[DFT (PBEsol)] MnFe6Ge6 (P6/mmm), +2% uniaxial strain along [11-20]: volume = 12.9 Å³/atom
[HSE06 hybrid DFT] HgCd2Pb2Se5 (Cm): theoretical band gap = 1.57 eV